First-principles data

polar orthorhombic (Pca21) ZrO2 with Ge on 6.25% of the cation sites, (111) film at -2% biaxial strain, one quasi-random Zr30Ge2O64 cell, uniform polarization reversal with oxygen crossing the cation planes, through Pbcm by r²SCAN (remark: not checked against measurements) => switching barrier 134.1 meV per formula unit, energy of the reversed state relative to the start, with the dopants left in place -9.4 meV per formula unit, spontaneous polarization (half the charge switched along c) 77.3 μC/cm²